| Crystal | Space group | Theory | Remark | Electron effective mass [electron masses] |
|---|---|---|---|---|
| In2AlGaS2Te2 | Pm | PBEsol | doubtful | 0.20 |
| GeSi₇C₈ | F-43m | PBEsol | - | 0.31 |
| YAl₂GaN₄ | Pm | MVS | - | 0.28 |
| LaBiAl₂O₆ | Imm2 | PBEsol | doubtful: this method may have relaxed the cell to another structure than the given one | 0.35 |